Computed values

r²SCAN+rVV10 predicts that Fe(BC4N4)2·2H2O (I-42d) has a minimum O–H interatomic distance of 0.98 Å, a minimum C–N interatomic distance of 1.15 Å, a minimum B–C interatomic distance of 1.58 Å and a minimum Fe–O interatomic distance of 2.04 Å.
DFT-r2SCAN gives Sr3Au4Si2 (No. 12) a minimum Au–Si interatomic distance of 2.44 Å, a minimum Sr–Si interatomic distance of 3.26 Å and a minimum Sr–Au interatomic distance of 3.27 Å.
DFT-r2SCAN gives EuPd3Al2 (No. 191) a minimum Pd–Al interatomic distance of 2.55 Å and a minimum Eu–Al interatomic distance of 3.26 Å.
r²SCAN+rVV10 gives C16H14N4OS (No. 2) a minimum C–H interatomic distance of 1.08 Å, a minimum C–O interatomic distance of 1.21 Å, a nearest-neighbour spacing d(N–N) of 1.29 Å, a minimum C–N interatomic distance of 1.32 Å, a nearest-neighbour spacing d(C–C) of 1.38 Å and a minimum C–S interatomic distance of 1.74 Å.
r²SCAN+U gives RbCuAl(PO4)2 (No. 14) a minimum P–O interatomic distance of 1.52 Å, a minimum Al–O interatomic distance of 1.79 Å, a minimum Cu–O interatomic distance of 1.92 Å and a minimum Rb–O interatomic distance of 2.96 Å.
DFT-r2SCAN predicts that Mn2Au6Ga (No. 136) has a minimum Au–Ga interatomic distance of 2.66 Å and a minimum Mn–Au interatomic distance of 2.78 Å.
DFT-r2SCAN predicts that Y4CuC2S (No. 187) has a minimum Y–C interatomic distance of 2.51 Å, a minimum Y–S interatomic distance of 2.84 Å and a minimum Y–Cu interatomic distance of 2.94 Å.
DFT-r2SCAN gives La2Ir5Ga2 (R-3m) a minimum Ir–Ga interatomic distance of 2.52 Å, a nearest-neighbour spacing d(Ir–Ir) of 2.66 Å, a minimum La–Ir interatomic distance of 3.12 Å and a minimum La–Ga interatomic distance of 3.22 Å.
DFT-r2SCAN predicts that Rb2H2P2O6·2H2O (No. 14) has a minimum H–O interatomic distance of 0.97 Å, a minimum P–O interatomic distance of 1.50 Å and a minimum Rb–O interatomic distance of 2.93 Å.
r²SCAN+U gives FePaSi2O8 (No. 119) a minimum Si–O interatomic distance of 1.62 Å, a minimum Fe–O interatomic distance of 2.13 Å and a minimum Pa–O interatomic distance of 2.17 Å.
DFT-r2SCAN gives Hf6PdSe2 (No. 189) a minimum Hf–Pd interatomic distance of 2.63 Å and a minimum Hf–Se interatomic distance of 2.81 Å.
r²SCAN+rVV10 gives CdAs2 (No. 14) a nearest-neighbour spacing d(As–As) of 2.42 Å and a minimum Cd–As interatomic distance of 2.60 Å.